DFT results

compound; symmetry; case; method; work function [eV]
ZrNbTc2; Fm-3m; (331) surface; r2SCAN meta-GGA; 3.94